DFT results

compound & space group & theory & cell volume per atom [A^3/atom] \\
\hline
Cd₂GaTaAs₄ & Pmm2, #25 & PBEsol & 25.5 \\